Calculated properties

According to LDA (VWN), HfZrTiN3 (P3m1) (+2.4% biaxial strain in the (0001) plane) has a near-Fermi-level density of states (DOS, window half-width ≈ 0.2 eV) of 0.366 states/eV per atom.
According to PBE, SnPb4C3Ge2 (P3m1, No. 156) has a near-Fermi-level density of states (DOS, window half-width ≈ 0.2 eV) of 0.389 states/eV per atom.
At the PBE+D3(BJ) level, Re2S3Te (P3m1, No. 156) shows a near-Fermi-level density of states (DOS, window half-width ≈ 0.2 eV) of 0.716 states/eV per atom, a spin polarisation near the Fermi level of 16.32 % and a maximum local spin moment of 0.401 μB.
According to LDA, a sheet of HfZrSn2Se8 has a near-Fermi-level density of states (DOS, window half-width ≈ 0.2 eV) of 0.233 states/eV per atom.
According to PBEsol, CoNi3 (Cmmm, No. 65) has a near-Fermi-level density of states (DOS, window half-width ≈ 0.2 eV) of 1.374 states/eV per atom, a mean Fermi velocity ⟨v_F⟩ of 2.448 10⁵ m/s, a spin polarisation near the Fermi level of -77.46 % and a maximum local spin moment of 1.661 μB. As measured, CoNi3 (Fm-3m) has an ordered moment of 1.9 μB (for Co, neutron diffraction).
According to r2SCAN, CoNiB (Ima2, No. 46) has a near-Fermi-level density of states (DOS, window half-width ≈ 0.2 eV) of 0.702 states/eV per atom, a spin polarisation near the Fermi level of -51.72 % and a maximum local spin moment of 1.285 μB.
At the PBEsol level, Hf2Zr3N5 (R-3m, No. 166) (+1.2% strain applied along the [1-100] axis) shows a near-Fermi-level density of states (DOS, window half-width ≈ 0.2 eV) of 0.341 states/eV per atom, a strain-induced change in total energy of 1.730 meV atom⁻¹ and a σ (uniaxial, tension positive) of 4.170 GPa.
According to PBEsol, Fe3NiB2 (Fmm2, No. 42) (applied [001]–[100] shear of +1.12%) has a near-Fermi-level density of states (DOS, window half-width ≈ 0.2 eV) of 0.732 states/eV per atom, a spin polarisation near the Fermi level of -17.32 %, a maximum local spin moment of 2.008 μB, a strain-induced change in total energy of 0.453 meV atom⁻¹ and a shear stress τ of 1.477 GPa.
At the PBE+rVV10L level, TaHfSi2 (P21/m, No. 11) (constrained to the ZrHfSi2 lattice) shows a near-Fermi-level density of states (DOS, window half-width ≈ 0.2 eV) of 0.465 states/eV per atom.
According to PBEsol, Zr2PtNi (Amm2, No. 38) (+1.5% biaxial strain in (001), no Poisson relaxation) has a near-Fermi-level density of states (DOS, window half-width ≈ 0.2 eV) of 0.656 states/eV per atom, a mean Fermi velocity ⟨v_F⟩ of 3.326 10⁵ m/s, a strain-induced change in total energy of 8.730 meV atom⁻¹ and a mean in-plane stress (negative in compression) of 5.149 GPa.
At the PBE level, PdNiSi2 (Pmn21, No. 31) shows a near-Fermi-level density of states (DOS, window half-width ≈ 0.2 eV) of 0.294 states/eV per atom.
At the r2SCAN+rVV10 level, a 2D form of NbMoS3Se shows a near-Fermi-level density of states (DOS, window half-width ≈ 0.2 eV) of 0.417 states/eV per atom.
At the rev-vdW-DF2 level, Ge2BiGaTe5 (P3m1) (+1% uniaxial strain along [1-100]) (remark: doubtful: the cells may differ in a second way, such as a distortion that only some of them made, so their differences needn't come from the stated change) shows a near-Fermi-level density of states (DOS, window half-width ≈ 0.2 eV) of 0.386 states/eV per atom and a strain-induced change in total energy of -0.590 meV atom⁻¹.
According to PBE+D3(BJ), Ti2P2As3Br3 (Cm, No. 8) has a near-Fermi-level density of states (DOS, window half-width ≈ 0.2 eV) of 0.499 states/eV per atom.
According to rev-vdW-DF2, ScNbS4 (P2/m, No. 10) has a near-Fermi-level density of states (DOS, window half-width ≈ 0.2 eV) of 0.139 states/eV per atom.
At the PBE level, CoNi2Al (R-3m, No. 166) shows a near-Fermi-level density of states (DOS, window half-width ≈ 0.2 eV) of 0.973 states/eV per atom, a mean Fermi velocity ⟨v_F⟩ of 2.882 10⁵ m/s, a spin polarisation near the Fermi level of -46.25 % and a maximum local spin moment of 1.755 μB.
According to LDA, Hf3ZrN2 (Amm2, No. 38) (+1.2% strain applied along the [001] axis) has a near-Fermi-level density of states (DOS, window half-width ≈ 0.2 eV) of 0.447 states/eV per atom.
At the PBEsol level, ZrAgZnC2 (I-4m2) (-2.4% biaxial strain in the (001) plane) shows a near-Fermi-level density of states (DOS, window half-width ≈ 0.2 eV) of 0.423 states/eV per atom, a strain-induced change in total energy of 14.13 meV atom⁻¹ and a mean in-plane stress (negative in compression) of -5.241 GPa.
At the PBEsol level, Pt2PbSi (Pmc21) shows a near-Fermi-level density of states (DOS, window half-width ≈ 0.2 eV) of 0.429 states/eV per atom.
According to PBE+SOC, PdCuSn8 (C222, No. 21) (-2.4% strain applied along the [100] axis) has a near-Fermi-level density of states (DOS, window half-width ≈ 0.2 eV) of 0.394 states/eV per atom.
At the r2SCAN level, Zr3Ti3In2C2 (P-4m2, No. 115) shows a near-Fermi-level density of states (DOS, window half-width ≈ 0.2 eV) of 0.602 states/eV per atom.
According to WC, hcp Y has a near-Fermi-level density of states (DOS, window half-width ≈ 0.2 eV) of 1.947 states/eV per atom and a mean Fermi velocity ⟨v_F⟩ of 2.777 10⁵ m/s.
At the r2SCAN level, Pb3Ge5 (Pmm2) shows a near-Fermi-level density of states (DOS, window half-width ≈ 0.2 eV) of 0.166 states/eV per atom.
At the RPBE level, rock-salt ScSb (Fm-3m) shows a near-Fermi-level density of states (DOS, window half-width ≈ 0.2 eV) of 0.180 states/eV per atom, a mean Fermi velocity ⟨v_F⟩ of 6.338 10⁵ m/s, a polycrystalline shear modulus in the Voigt-Reuss-Hill approximation of 33.63 GPa, a VRH Young's modulus of 85.31 GPa, a C11 of 137.9 GPa and a C12 of 23.02 GPa.
According to PBEsol, CrB-type CuZr has a near-Fermi-level density of states (DOS, window half-width ≈ 0.2 eV) of 0.927 states/eV per atom, a mean Fermi velocity ⟨v_F⟩ of 2.429 10⁵ m/s and a relative energy vs. the Cm polymorph of 5.09 meV atom⁻¹.
At the PBE level, Co6SnGeC2 (P4/mmm, No. 123) shows a near-Fermi-level density of states (DOS, window half-width ≈ 0.2 eV) of 0.853 states/eV per atom, a spin polarisation near the Fermi level of -2.44 % and a maximum local spin moment of 0.371 μB.
At the PBE level, ZrMoN2 (P-3m1, No. 164) (-2% strain applied along the [1-100] axis) shows a near-Fermi-level density of states (DOS, window half-width ≈ 0.2 eV) of 0.318 states/eV per atom, a mean Fermi velocity ⟨v_F⟩ of 3.461 10⁵ m/s, a strain-induced change in total energy of 5.229 meV atom⁻¹ and a σ (uniaxial, tension positive) of -7.619 GPa.
At the PBE level, TaRu2Al (P4/mmm, No. 123) (applied [100]–[001] shear of +0.75%) shows a near-Fermi-level density of states (DOS, window half-width ≈ 0.2 eV) of 0.234 states/eV per atom and a mean Fermi velocity ⟨v_F⟩ of 4.612 10⁵ m/s.
According to PBEsol, Pt2PdSi (P21/m, No. 11) has a near-Fermi-level density of states (DOS, window half-width ≈ 0.2 eV) of 0.447 states/eV per atom.
At the PBE level, LaB2 (P6/mmm, No. 191) (+3% biaxial strain in (11-20), no Poisson relaxation) shows a near-Fermi-level density of states (DOS, window half-width ≈ 0.2 eV) of 0.616 states/eV per atom, a mean Fermi velocity ⟨v_F⟩ of 5.005 10⁵ m/s and a mean in-plane stress (negative in compression) of 5.118 GPa.
According to LAK, Ta2InC (P63/mmc) has a near-Fermi-level density of states (DOS, window half-width ≈ 0.2 eV) of 0.403 states/eV per atom.
At the PBE level, RuCoNiSi6 (Imm2, No. 44) shows a near-Fermi-level density of states (DOS, window half-width ≈ 0.2 eV) of 0.349 states/eV per atom.